First-principles data

Calculations on gaseous Co(CO)2(NO)(py) (name: dicarbonyl(nitrosyl)(pyridine)cobalt) with ωB97M-V//ωB97X-D3(BJ) (remark: spin-contaminated) yield a weight of Co-centered 3d orbitals in the vertical-ionization hole orbital of 52 %, a weight of N-centered 2p orbitals in the vertical-ionization hole orbital of 21 %, a weight of O-centered 2p orbitals in the vertical-ionization hole orbital of 16 %, a weight of C-centered 2p orbitals in the vertical-ionization hole orbital of 6 % and a r.m.s. radius of the orbital that loses an electron on vertical ionisation of 1.6 Å.